Calculations on Ca on Al's site next to Si on Al's site in α-Al2O3 in R-3c (charge 0, atom: Si with 6 O at 1.81 to 1.83 Å, part of the defect) with PBEsol ΔSCF on r2SCAN geometries (remark: such values missed their lab check; the frozen core may make Si's shifts 10 to 20% too large) yield a core-level Si 2p binding-energy shift (relative to Si on Al's site at charge +1) of -0.57 eV.

Calculations on the cleavage of CH3C(CH3)NCCH3* into CH3C(CH2)NCCH3* and H* on the Al/Cu-terminated (101) surface of θ-phase CuAl2 with harmonic transition-state theory on RPBE//rev-vdW-DF2 yield a log10 of the forward rate constant in s⁻¹ (200 °C) of 3.9, a log10 of the forward rate constant in s⁻¹ (300 °C) of 5.5, a log10 of the forward rate constant in s⁻¹ (400 °C) of 6.6 and a log10 of the backward rate constant in s⁻¹ (300 °C, per site at unit coverages) of 7.8.

With r2SCAN, we obtain for hexagonal cadmium selenide (CdSe) in P63mc (WZ, [10-10] tension, other σij = 0) a distance between the Cd-Se neighbours that the load stretches most (at 0% tensile strain) of 2.654 Å, a distance between the Cd-Se neighbours that the load stretches most (at 1% tensile strain) of 2.659 Å, a distance between the Cd-Se neighbours that the load stretches most (at 2.5% tensile strain) of 2.669 Å, a distance between the Cd-Se neighbours that the load stretches most (at 5% tensile strain) of 2.687 Å, a distance between the Cd-Se neighbours that the load stretches most (at 7.5% tensile strain) of 2.710 Å and a distance between the Cd-Se neighbours that the load stretches most (at 10% tensile strain) of 2.737 Å.

Calculations on a recoiling P atom in GaP in F-43m (bonded to 4 Ga, 144-atom cell at 0 K, kicked along [-0.08 -1 -0.75], 33° from pointing at a bonded neighbour, on a line that passes 0.6 Å from the P atom 3.8 Å ahead) with r2SCAN molecular dynamics yield a farthest excursion of the struck atom (after a recoil of 20.6 eV) of 6.00 Å.